bare m-HfO2(001) surface, surface Hf atom (bonded to 5 O, and to Cl of the adsorbate; 0.9 Å below the adsorbate-free surface's top heavy atom; Hf-O 1.97 to 2.45 Å, Hf-adsorbate Cl 2.76 Å; one of 2 alike) beside reacted Si2Cl6 (split into Cl4Si2 (on O) and 2 × Cl (on Hf)), surface coverage 0.95 nm⁻² | r2SCAN on r2SCAN+rVV10 geometries (remark: the surface is metastable, as it has a lower form; other products may be lower) | net Bader charge of the hafnium atom in the ground state: 2.57 e | QTAIM charge of Hf in the presence of the core hole, including the hole's charge: 2.70 e | full span of initial-state Hf 4f7/2 XPS shifts within the set of like atoms (highest − lowest): 0.07 eV